We ran ωB97M-V/SMD//B3LYP-D4 on Si–N bond cleavage in the silicon nitride cluster model Si(NH2)2(OH)-N(SiH3)2 by HF with HCl in aqueous solution (associative reaction path, 1 M etchant as a preformed complex, 3 added explicit waters) (remark: this method missed its lab check) and found that its electronic energy of the adduct (third intermediate) referenced to the infinitely separated reactants is -200.2 kJ mol⁻¹, its electronic energy ΔE of transition state 4 (H transfer) with respect to the free reactants is -168.3 kJ mol⁻¹, its relative electronic energy of intermediate 4 (adduct, separated reactants = 0) is -168.3 kJ mol⁻¹, its electronic energy of TS5 relative to separated reactants, H transfer is -142.6 kJ mol⁻¹, its electronic energy of INT5 (adduct) relative to the isolated reactants is -205.1 kJ mol⁻¹ and its relative electronic energy of TS6 (Si-N breaking) vs. separated reactants is -184.4 kJ mol⁻¹. When a SnS-type SnGeSSe monolayer in which Ge and Se sit on the upper side and Sn and S on the lower side (optimized after seeding polar displacements) is calculated with r2SCAN (remark: not checked against measurements), the effective charge per metal atom averaged over the polar displacement is 4.3 e. We ran RPBE//rev-vdW-DF2 on SiH4* + Cl* → SiH3* + HCl* on Ni/Si-terminated NiSi(111) with 6.9 Cl·nm⁻² preadsorbed (slab cell with a surface area of 1.16 nm²) (remark: the surface itself rearranges; DFT didn't follow the whole path) and found that its activation barrier for the back reaction starting from separately adsorbed products is 1.53 eV. We ran HSE06 on a Zr substitutional on Zn in zincblende ZnS [No. 216] and found that its 300 K emission peak width (FWHM) for capture of a VBM hole by the +1 charge state is 0.36 eV. We ran PBEsol on BaZrO3 in the perovskite structure with 1 vacant Zr site and 2 vacant O sites for every 8 formula units (lowest-energy configuration found, zero stress, space group Pm, pseudocubic axes a ≤ b ≤ c, single-domain response at 0 K and constant strain) (remark: the same calculation in r2SCAN+rVV10 missed its lab check; the cell is polar, so this may be a frozen ferroelectric's response; its symmetry isn't settled) and found that its lowest principal static dielectric constant is 42.5, its middle eigenvalue of ε_static is 49.7 and its highest principal value of the static permittivity tensor is 96.5. We ran r2SCAN molecular dynamics on the recoil ejection of F from the surface of Mo(110), with half a layer of O in threefold hollows (2×1), then modified (added F: 7.2 per nm²) (5.287 eV primary knock-on atom F, 0.02 Å deeper than the outermost atom, 3 F–Mo bonds to the slab, directed along the normal toward vacuum, 1.12 nm² cell, 0 K, one simulation) and found that its kinetic energy of the fluorine atom's motion normal to the surface at 7.6 fs into the trajectory is 4.26 eV, its kinetic energy of the fluorine atom's motion normal to the surface at 16.56 fs into the trajectory is 2.75 eV, its kinetic energy of the fluorine atom's motion normal to the surface at 25.85 fs into the trajectory is 1.77 eV, its kinetic energy of the fluorine atom's motion normal to the surface at 39.94 fs into the trajectory is 1.12 eV and its kinetic energy of the fluorine atom's motion normal to the surface at 56.84 fs into the trajectory is 0.87 eV. We ran r2SCAN-D4//ωB97X-D3(BJ) on the protonolysis reaction SnCl4(g) + H2O2(g) → Sn(OOH)Cl3(g) + HCl(g) and found that its molar reaction enthalpy Δ_rH at T = 298 K is 50.2 kJ mol⁻¹. When the second transition state in the aqueous cleavage of the Si-N bond of SiF2-NH in the ring SiF2NH(SiH2NH)3 (a cluster model of silicon nitride) by HF (3 further explicit waters, etchant at 1 mol/L, associative path; at this point: H transfer) is calculated with ωB97M-V/SMD//B3LYP-D4, the Si-N Wiberg bond order (bond to the leaving group) is 0.63, the IAO charge on the central Si atom is 1.92 e and the IAO charge on the leaving N is -1.10 e. We ran DD-RSH-CAM on an Ag substitutional on B in c-BAs and found that its zero-phonon line for electron capture in charge state 0 is 0.91 eV, its E_rel (e⁻ capture at q = 0) is 0.10 eV, its average phonon energy for electron capture in charge state 0 is 69 meV, its lower bound on the electron–phonon coupling strength (Huang–Rhys S) for electron capture at defect charge 0 is 1.5, its classical barrier height E_b for radiationless electron capture at defect charge 0 is 1.55 eV and its PL band maximum ħω_max for radiative capture of a CBM electron in charge state 0 is 0.80 eV. We ran r2SCAN+rVV10 on the IrO2/o-Hf0.5Zr0.5O2/IrO2 stack in short circuit ((001)-oriented Pca2_1 film, O-terminated (100) electrodes) (8 cation planes thick, ordered alloy, rutile IrO2 strained to fit the film, abrupt single-domain model, polarization counted from cubic fluorite, with 1/2 N added for each outermost cation at its top interface, polarized away from the top interface) (remark: not checked against measurements; an electrode reconstructed) and found that its electric field across the film thickness (negative when opposing the polarisation) is -7.7 MV/cm. We ran HISS on a Ga dangling bond (backed by three N) near the interface of SiO2 on the polar faces of GaN (0.7 Å into the GaN from interface 1, the Ga face, (0001), of GaN against SiO2, total charge 0, reaction: among the atoms of Ga-H + HF, a step that breaks Ga-O and F-H and forms Ga-F and H-H) (remark: one path at one site in one model; the H2 is bound to the site; an end point may not be fully relaxed; not checked against measurements) and found that its ΔE_IS relative to a lone neutral passivated DB and HF gas is -0.06 eV. We ran ωB97X-V on the gas-phase oxidative addition of CH4 to NiCl2 to form NiH(CH3)Cl2 (remark: a species has a lower, rearranged form) and found that its C–H distance in the product (broken bond) is 2.13 Å, its C-H Mayer BO (cleaved bond, product) is 0.08, its newly formed Ni–C bond distance in the product is 1.90 Å, its MBO of the newly formed Ni–C bond in the product is 0.91, its newly formed Ni–H bond distance in the product is 1.39 Å and its MBO of the newly formed Ni–H bond in the product is 0.82. We ran HSE06 on r2SCAN geometries on a Zn atom (bonded to 4 O; 3.94 Å from the defect) at an O vacancy (charge +2; the missing O was bonded to 1 Ga and 2 Zn; nearest metals Zn at 2.1 Å, Zn at 2.3 Å, Ga at 2.9 Å, Zn at 3.1 Å and Zn at 3.2 Å) in amorphous indium gallium zinc oxide with an atomic ratio of In:Ga:Zn = 1:1:4 (remark: such values missed their lab check; a learned potential made the glass) and found that its ⁶⁷Zn quadrupolar coupling constant C_Q is -11.5 MHz. When an O atom (bonded to 3 Ga; 3.15 Å from the defect) (the lower in coupling of 2 such) at an O vacancy holding two H (charge +2; as one H on metal and a hydroxyl; the missing O was bonded to 3 Ga; nearest metals Ga at 1.7 Å, Ga at 2.1 Å, Ga at 2.9 Å, Ga at 3.3 Å and Ga at 3.4 Å) in amorphous Ga2O3 is calculated with LAK on r2SCAN geometries (remark: such values missed their lab check; a learned potential made the glass), the ¹⁷O NMR quadrupolar coupling parameter C_Q is 4.40 MHz. When a free-standing 1.17 nm thick (101) film of Ta2Si [No. 140] (18 atomic layers, Ta termination top and bottom, bulk-truncated d_12(Ta–Si) = 0.34 Å) is calculated with RPBE on rescaled r2SCAN geometries, the density of states at the Fermi level is 0.813 states/(eV atom). When the Al–H complex (Al(Zn)–H(i)) in ZnTe (ground-state configuration in each charge state) is calculated with HSE06 (remark: the pair may not be bound; not checked against measurements), the ε(+2/0) − E_VBM at ΔV/V = -1.5% (hydrostatic) is 0.436 eV, the ε(+2/0) − E_VBM at ΔV/V = +1.5% (hydrostatic) is 0.543 eV, the thermodynamic transition level +2/0 above the valence band edge for +2% biaxial strain on (001), in the most stable defect orientation is 0.473 eV, the (+2/0) charge transition level above the VBM at -1% strain under uniaxial stress along [110], most favorable defect orientation is 0.426 eV and the (+2/0) charge transition level above the VBM at +1% strain under uniaxial stress along [110], most favorable defect orientation is 0.488 eV. We ran rev-vdW-DF2//r2SCAN+rVV10 on the reaction 1/2 Br2(g) → Br(surface) on initially bare W(110), after adsorbing 1.2 Br per nm² (0.85 nm² cell) (remark: r2SCAN+rVV10 missed its lab check) and found that its average reaction energy from zero to this coverage is -2.63 eV. When SiCl4 adsorbed at 1.3 iPr-amd nm⁻² precoverage on the Si-terminated CoSi2(111) surface (1.49 nm² cell, iPr-amd: N,N'-diisopropylacetamidinate) is calculated with r2SCAN+rVV10//rev-vdW-DF2 (remark: the same calculation in rev-vdW-DF2 missed its lab check on clean surfaces; the clean surface's cell may differ in width), the change in E_ads with respect to the pristine surface (positive = less strongly bound) is -0.05 eV. We ran r2SCAN+rVV10//rev-vdW-DF2 on AlH(CH3)(a) → AlH(a) + CH3(a) at the Al-terminated NiAl(100) surface (remark: this method puts whole depositions too far uphill) and found that its reaction energy E_rxn, non-interacting separate adsorbates is -0.16 eV. When the reaction Si-H* + SiH3Me → Si-SiH2Me* + H2 (ligand exchange on a hydrogen-ended surface) on Si(100)-(2×1), with one H on each dimer atom (1.18 nm² cell) is calculated with r2SCAN+rVV10 (remark: its k-points omit Γ, so the gap may be too wide), the position of the slab's highest filled level on the vacuum scale prior to the reaction step is -5.25 eV, the vacuum-referenced LUMO level of the slab prior to the reaction is -3.56 eV and the E_HOMO (slab, vs. vacuum, after reaction, any gas product removed) is -5.09 eV. We ran r2SCAN ΔSCF on r2SCAN+rVV10 geometries on a C atom (in C5H9O2; bonded to H and 2 C) of reacted acetylacetone (enol) (turned into C5H9O2 (with H from the slab, on Si)) on α-cristobalite SiO2(101) with 4.9 Si-H per nm² (coverage 0.61 per nm²) (remark: not checked against measurements; other products may be lower) and found that its C 1s binding energy shift relative to C bonded to H and 2 C in gas-phase acetylacetone is -0.97 eV, its initial-state part of the C 1s shift (relative to C bonded to H and 2 C in gaseous Hacac) is -0.25 eV and its final-state (screening) part of the C 1s shift (relative to C bonded to H and 2 C in gaseous Hacac) is -0.72 eV. We ran r2SCAN with HSE06 band edges on interstitial Ti in corundum (Al2O3) (best-case growth conditions for incorporation, μ_Ti = -0.5 eV with the elemental standard state as zero) (remark: a lower state may be missing; an unsure finite-size correction; not checked against measurements) and found that its formation energy in the -4 charge state with the Fermi level at the valence band maximum is 42.46 eV. We ran r2SCAN on interstitial H in amorphous In-Ti oxide (In:Ti = 5:1) (charge +1, as a hydroxyl whose O is bonded to In at 2.09 Å, In at 2.15 Å, with the next O 1.9 Å from H) (remark: a learned potential made the glass; this method's wavenumbers just missed their lab check) and found that its O-H stretching frequency in the harmonic approximation is 3560 cm^-1, its oxygen–hydrogen bond length is 0.975 Å and its Bader charge of H is 0.62 e. We ran r2SCAN+rVV10 on Re_6 on clean ZrN(100) (lowest in energy among the flat-lying isomers) (remark: the flat form isn't level) and found that its minimum Re-Re interatomic distance in the cluster is 2.36 Å, its d_min to surface N is 1.98 Å, its net Bader charge of the cluster is -1.36 e, its Hirshfeld-partitioned net spin moment on the supported cluster is 0.3 Bohr magnetons and its cluster–support adhesion energy, E_adh (gas-phase cluster fixed in the adsorbed geometry as reference, positive for binding) is 16.37 eV.